SrLaMgRuO6 (space group Pc) | r²SCAN and HSE06 | static k value 21.5
Au2AsP2 (space group C2/m), electrons | r²SCAN with spin–orbit coupling (remark: The undoped crystal's own electrons and holes change the coefficient by 10 μV/K or more up to 10¹⁹ per cm³ at 300 K, up to 10²⁰ at 600 K and up to 10²⁰ at 900 K, and the second set's often at heavier doping and lower temperature too. Those values hang on the overlap, and on giving electrons and holes the same relaxation time. r2SCAN can close a real gap. HSE06 gives these bands no gap) | Seebeck coefficient S at T = 600 K and doping concentration 1e+18 cm⁻³ -1 μV/K | Seebeck coefficient S at T = 600 K and doping concentration 1e+19 cm⁻³ -8 μV/K | Seebeck coefficient S at T = 600 K and doping concentration 1e+20 cm⁻³ -54 μV/K | Seebeck coefficient S at T = 600 K and doping concentration 1e+21 cm⁻³ -51 μV/K
Li5Pt2H9 (space group I4/mcm) | DFT (r2SCAN) | average phonon frequency 700 1/cm | Debye temperature from the mean phonon frequency 1343 K | largest gap in the vibrational density of states (VDOS) 472 1/cm | energy of zero-point lattice vibrations 130.2 meV atom⁻¹ | constant-volume specific heat capacity at 298 K 0.524 J/g·K
Zn2PdO4 (space group Imma), at a temperature of 600 K | DFT (r2SCAN) | frequency at 50% cumulative lattice thermal conductivity 59 1/cm | frequency at 90% cumulative lattice thermal conductivity 199 1/cm
Sr2CdWO6 (space group P21/c), holes | HSE06 with spin–orbit coupling | Seebeck coefficient S at T = 300 K and doping concentration 1e+18 cm⁻³ 640 μV/K | Seebeck coefficient S at T = 300 K and doping concentration 1e+19 cm⁻³ 447 μV/K | Seebeck coefficient S at T = 300 K and doping concentration 1e+20 cm⁻³ 282 μV/K | Seebeck coefficient S at T = 300 K and doping concentration 1e+21 cm⁻³ 156 μV/K
α-Zn3(PO4)2, hole-type charge carriers | r²SCAN with spin–orbit coupling | Seebeck coefficient S at T = 900 K and doping concentration 1e+18 cm⁻³ 829 μV/K | Seebeck coefficient S at T = 900 K and doping concentration 1e+19 cm⁻³ 630 μV/K | Seebeck coefficient S at T = 900 K and doping concentration 1e+20 cm⁻³ 433 μV/K | Seebeck coefficient S at T = 900 K and doping concentration 1e+21 cm⁻³ 240 μV/K
SnF4 (space group I4/mmm), hole-type charge carriers | HSE06 with spin–orbit coupling | Seebeck coefficient S at T = 300 K and doping concentration 1e+18 cm⁻³ 774 μV/K | Seebeck coefficient S at T = 300 K and doping concentration 1e+19 cm⁻³ 576 μV/K | Seebeck coefficient S at T = 300 K and doping concentration 1e+20 cm⁻³ 379 μV/K | Seebeck coefficient S at T = 300 K and doping concentration 1e+21 cm⁻³ 196 μV/K
SrAg2SiSe4 (space group I222) | r²SCAN with spin–orbit coupling (remark: The undoped crystal's own electrons and holes change the coefficient by 10 μV/K or more up to 10¹⁸ per cm³ at 900 K, and the second set's often at heavier doping and lower temperature too. Those values hang on the gap, and on giving electrons and holes the same relaxation time. r2SCAN usually makes a gap too narrow. HSE06 gives these bands a gap of 0.97 eV) | undoped Seebeck coefficient α at 300 K (scattering rate ∝ DOS) -486 μV/K | undoped Seebeck coefficient α at 600 K (scattering rate ∝ DOS) -260 μV/K | undoped Seebeck coefficient α at 900 K (scattering rate ∝ DOS) -170 μV/K
MnRuSe2 (space group P-4m2), at 300 K | r²SCAN+rVV10 | median heat-carrier MFP 59 nm | median group velocity v_g of the heat carriers 2.1 km s⁻¹ | median lifetime of heat-carrying phonons 24 ps
SrCoB (space group P4/nmm) | DFT (r2SCAN) | T_c (μ* = 0.10) 0.00 K | T_c (μ* = 0.16) 0.00 K
Ba2Sb (space group I4/mmm) | PBEsol with spin–orbit coupling | temperature coefficient of resistivity at 300 K 0.34 % per K | electrical resistivity at 77 K 34 uOhm cm | 8 nm wire resistivity at 300 K along the best of three axes 120 uOhm cm | 300 K current-weighted mean free path of conduction electrons 3.0 nm | Drude scattering time τ at 300 K 7.1 fs | Wiedemann–Franz electronic thermal conductivity at 300 K 5.1 W m⁻¹ K⁻¹
Zn3BeS4 (space group I-42m) | DFT (r2SCAN) | u_rms,∥c(Zn, 298 K) 0.096 Å | √⟨u_⊥c²⟩ of Zn at 298 K 0.096 Å | u_rms,∥c(Be, 298 K) 0.093 Å | √⟨u_⊥c²⟩ of Be at 298 K 0.094 Å | u_rms,∥c(S, 298 K) 0.082 Å | √⟨u_⊥c²⟩ of S at 298 K 0.083 Å
PdGeO4 (space group C2/m), at a temperature of 600 K | r²SCAN+rVV10 | frequency at 50% cumulative lattice thermal conductivity 99 1/cm | frequency at 90% cumulative lattice thermal conductivity 255 1/cm
AlO(OH) (space group Pmn21) | DFT (r2SCAN) | rms atomic displacement of aluminum per Cartesian direction at 298 K 0.055 Å | rms atomic displacement of oxygen per Cartesian direction at 298 K 0.060 Å | rms atomic displacement of hydrogen per Cartesian direction at 298 K 0.117 Å
SrLaFeSnO6 (space group Pc) | r²SCAN+U and HSE06 | 44 component of the elastic stiffness tensor in Voigt notation 95.9 GPa | 55 component of the elastic stiffness tensor in Voigt notation 88.4 GPa | 66 component of the elastic stiffness tensor in Voigt notation 71.9 GPa | 15 component of the elastic stiffness tensor in Voigt notation 1.5 GPa | 25 component of the elastic stiffness tensor in Voigt notation 2.6 GPa | 35 component of the elastic stiffness tensor in Voigt notation -4.4 GPa
BaYAuTe2Se (space group Cmcm) | r²SCAN+rVV10 | E_hull 39 meV atom⁻¹ | energy of cohesion 4.56 eV per atom | density 7.08 g/cc | DFT+SOC formation energy -1.540 eV per atom